Calculated properties

crystal & symmetry & case & functional & remark & result \\
\hline
moissanite-6H (SiC) & - & Ga atom occupying a Si lattice site (site 1 of 3), 4.17% Ga & PBE & doubtful & average distance from the impurity site to the 4 nearest atoms 2.006 angstrom \\
(11-20)-oriented TaNbC surface & P3m1 & 6.2 Å film & PBE & - & N(E) within ~0.2 eV of E_F 0.907 states/eV per atom \\
Sn8Te3SSe4 & - & sheet & HSE06@PBE & - & ionization energy 4.0 eV \\
(001)-oriented β-NaBH4 surface & P4_2/nmc & 8.7 Å film & PBEsol & - & film thickness measured between the outermost atomic centers 7.343 angstrom; shortest interatomic distance 1.231 angstrom \\
CsMgBr3 & P6_3/mmc & - & PET-OMat-S (machine-learned potential) & - & ΔE_f -1.8 eV/atom \\
Cs2BrCl & R-3m & (11-20) surface, 7.5 Å film & PBEsol & - & conduction band minimum below the vacuum level 1.5 eV \\
TaWMo2Se8 & P-6m2 & neutral antisite W on the Mo sublattice, 36-atom cell, from the pure elements & PBE+D3(BJ) & - & formation enthalpy 0.4 eV \\
CdZn4S4Se & Cm & neutral antisite Cd on the Zn sublattice (site 3 of 4), 30-atom cell, from the pure elements & RPBE & doubtful: it includes the strain energy of another functional's geometry & formation enthalpy 0.5 eV \\
alpha-Ta2C & P-3m1 & neutral Ta vacancy, under -1.5% of biaxial strain in the (0001) plane, 27-atom cell, C-rich & PBE & doubtful: it includes the strain energy of another functional's geometry & formation enthalpy 4.0 eV \\
Pb3Se2Te & Immm & neutral Te vacancy, 30-atom cell & mBJ & - & calculated largest E_g near the Fermi energy 0.661 eV; calculated energy gap between occupied and unoccupied states 0.377 eV \\
Al2PAs & R3m & (11-20) surface, 7.9 Å film & LDA & doubtful: it includes the strain energy of another functional's geometry & E_surf 1.0 J m⁻² \\
Fe2CoNi & I4/mmm & - & PBE & without LO-TO splitting & maximum zone-center phonon frequency (no LO-TO splitting) 288 cm^-1 \\
ordered InTe0.5Se0.5 & - & sheet & r2SCAN & doubtful & conduction band minimum below the vacuum level 3.9 eV \\
MgZn2Te3 & P3m1 & - & vdW-DF-cx & - & calculated bandgap 1.4 eV \\
SnPbO2 & P4/nmm & sheet, 3 layers & LDA & doubtful & ionization energy 3.8 eV \\
SnSb2Se2Te2 & R3m & Li atom occupying a Sn lattice site, 1 in 4 & LDA & - & calculated energy gap between occupied and unoccupied states 0.000 eV \\
(100)-oriented ZrMoTe8 surface & P422 & 12.9 Å film & PBE & - & electron work function 4.7 eV \\
Pt3Bi2S2 & I2_13 & neutral S vacancy, 28-atom cell & PBE & - & average outward breathing displacement of the defect's nearest neighbours -0.122 angstrom; maximum displacement of a host atom from its unrelaxed position 0.348 angstrom \\
MoSeTe & R3m & sheet, 3 layers & PBE+D3(BJ) & doubtful: the gap is so narrow that the bands may be inverted & hole effective mass (harmonic mean over directions) 1.233 mₑ \\
cubic double perovskite Cs2AgInBr6 & - & neutral antisite Ag on the In sublattice, 40-atom cell, from the pure elements & LDA & doubtful: it includes the strain energy of another functional's geometry & formation enthalpy 2.6 eV \\
TiMoSe4 & P-6m2 & - & r²SCAN+rVV10 & - & N(E) within ~0.4 eV of E_F 0.230 states/eV per atom \\
ordered InSe0.5S0.5 & Pm & - & rev-vdW-DF2 & - & cell volume per atom 28 Å3/atom \\
GaBP2 & R3m & - & HSE06@PBE & - & calculated bandgap 1.2 eV \\
(11-20)-oriented Cd2MgS3 surface & P3m1 & 4.1 Å film & HSE06@PBE & - & calculated minimum direct energy gap 3.488 eV \\
AlBN2 & R3m & (11-20) surface, 8.6 Å film & PBE & - & average nearest-neighbour interatomic distance 1.598 angstrom; film thickness measured between the outermost atomic centers 7.468 angstrom; shortest interatomic distance 1.464 angstrom \\
HfTiCO & R3m & neutral antisite Ti on the Hf sublattice, 28-atom cell & rSCAN & - & N(E) within ~0.4 eV of E_F 0.366 states/eV per atom \\
WTiO4 & I-4m2 & (100) surface, 5.8 Å film & LDA & - & electron work function 4.4 eV \\
ThOs2B2 & Fddd & La atom occupying a Th lattice site, 1 in 6 & PBEsol & - & N(E) within ~0.4 eV of E_F 0.335 states/eV per atom \\
HfSeTe & P3m1 & sheet, 3 layers & optB88-vdW & doubtful & electron work function 5.0 eV \\
CrWN2 & Pmm2 & - & PW91 & doubtful & N(E) within ~0.4 eV of E_F 0.669 states/eV per atom \\
In2Ga3AlAs6 & Cm & - & PBEsol & - & lattice parameter along the a axis 15.24 angstrom; lattice constant b 4.091 angstrom; lattice parameter c 9.785 angstrom \\
(101)-oriented L10 NiCu surface & - & 12.0 Å film & LDA & - & average nearest-neighbour interatomic distance 2.420 angstrom; film thickness measured between the outermost atomic centers 10.05 angstrom; shortest interatomic distance 2.378 angstrom \\